Computed values

| crystal | space group | case | method | remark | result |
|---|---|---|---|---|---|
| aluminum antimonide (AlSb) | - | Ru atom occupying an Al lattice site (Ru_Al), using elemental reference phases for the atomic chemical potentials | r2SCAN+rVV10 with HSE06 band edges | not checked against measurements | midgap formation energy 2.64 eV; equilibrium charge state for a mid-gap Fermi level 0.00 e |
| gaseous (CF3)2CO⁻ | - | doublet, anion of: hexafluoroacetone | ωB97X-D3(BJ) | - | highest Hirshfeld atomic spin density on any F atom 0.03; lowest Hirshfeld spin population among the carbon atoms 0.06; highest Hirshfeld atomic spin density on any C atom 0.35; Hirshfeld atomic spin population of oxygen 0.40 |
| HfSiO4 layer on the (001) surface of silicon | - | O atom (bonded to 2 Si at 1.63 to 1.66 Å with an angle of 141°; 5.4 Å into the amorphous HfSiO4 from the interface) in a stack | PBEsol ΔSCF on HSE06 geometries | atoms' shifts narrowly missed their lab check; one small model of the interface | O 1s core-level shift with respect to the mean binding energy in the a-HfSiO4 interior -0.07 eV; O 1s binding-energy shift in the initial-state approximation, referenced to the mean line inside the amorphous HfSiO4 layer -0.39 eV; electronic relaxation contribution to the O 1s BE shift from the average over interior oxygen atoms of the amorphous HfSiO4 0.32 eV |
| InGaZnO4 | P2/m, #10 | technetium on the gallium site, Ga and Zn ordered in rows, charge +2, spin 1, about Cs symmetry, nucleus: Tc with 5 O at 1.78 to 2.10 Å, part of the defect and with the most spin | HSE | transition-metal guests' couplings missed their lab check; the orbital term is left out, and may be large | ⁹⁹Tc HFC tensor principal component closest to zero -193 MHz; ⁹⁹Tc HFC tensor principal component (intermediate in magnitude) -387 MHz; principal value of A(⁹⁹Tc) largest in magnitude -393 MHz; core-polarisation contribution to the ⁹⁹Tc Fermi contact term -77.5 MHz |
| Al-terminated RuAl(100) slab with one Ag atom substituted for Al in its uppermost atomic plane | - | - | BEEF-vdW on rescaled rev-vdW-DF2 geometries | the same calculation in rev-vdW-DF2 missed its lab check on pure metals | energy to replace one aluminum atom with silver using the elemental solids as reservoirs 1.23 eV; energy change on moving the impurity to this site from an equivalent site 5.8 Å below the surface -2.35 eV |
| tungsten (W) | No. 229 | substitutional Al (Al_W) | PBEsol on r2SCAN geometries | not checked against measurements | E_sol(Al) vs. bulk Al 0.01 eV |
| the reaction RhH(PF3)2* → Rh(PF3)2* + H* on Rh(111) | - | - | RPBE//rev-vdW-DF2 | this method puts whole depositions too far uphill; a bond is so stretched that an adsorbate may be little more than its pieces; a ligand is bound by another atom than usual | Δ_rE for separately adsorbed species -0.09 eV |
| HfO2(-111) (monoclinic, chlorinated surface, 9.2 Cl/nm²) | - | reaction Hf* + 4 Cl* + 3 HI(g) → Hf vacancy + HfClI3(g) + 3 HCl(g) at a top Hf atom (originally bonded to 4 O and 3 Cl), 1.31 nm² surface cell | RPBE//r2SCAN+rVV10 | r2SCAN+rVV10 missed its lab check on which materials etch; includes the strain of a crowded layer; may include a rearrangement of the surface | total reaction energy per atom removed -2.00 eV |
| zinc-blende GaSb | F-43m | interstitial Ti | DD-RSH-CAM | a lower state may be missing; a charge may not be stable; a further charge may be stable; this method missed its lab check | most positive stable charge state 2 e |
| a vacancy of Li at the 180° domain wall on (11-20) in R3c LiNbO3 | - | the Y wall, charge -1, defect at (0.25, 0.25, 0.25) of the non-polar parent's rhombohedral cell, one defect per 82 Å² of wall | r2SCAN on r2SCAN+rVV10 geometries | not checked against measurements; uncorrected for its images' field, which can attract the wall | energy barrier for the domain wall to step through the defect in the easier direction 0.099 eV; E_a for the wall step through the defect, harder direction 0.155 eV; overall energy barrier for the domain wall to pass the defect, easier direction 0.317 eV; ΔE_barrier for the DW to pass the defect, overall, harder direction 0.319 eV |
| bare (100) face of TiN | - | reaction HfCp2Cl2 → Hf(C5H5)Cl2* + C5H5* (HfCp2Cl2 = dichlorobis(cyclopentadienyl)hafnium), 1.16 nm² surface unit cell, gas-phase pressure of 10 Pa | transition-state theory on rev-vdW-DF2//r2SCAN+rVV10 | this method missed its lab check on sticking probabilities; the path was followed in a higher electronic state | log10(net TOF / s⁻¹) at 150 °C, without competing reactions -2.2; log10(net TOF / s⁻¹) at 250 °C, without competing reactions -2.0; log10(net TOF / s⁻¹) at 350 °C, without competing reactions -1.8; log10(net TOF / s⁻¹) at 450 °C, without competing reactions -1.6 |
| surface decomposition of CH2NH2* to CH2NH* + H* on the Si termination of Mo3Si(110) | - | - | harmonic transition-state theory on r2SCAN+rVV10//rev-vdW-DF2 | the same calculation in rev-vdW-DF2 missed its lab check on barriers | log10 k_f(200 °C) in s⁻¹ 0.3; log10 k_f(300 °C) in s⁻¹ 2.5; log10 k_f(400 °C) in s⁻¹ 4.0; 300 °C reverse rate constant per site at unit coverages, log10(k/s⁻¹) 5.8 |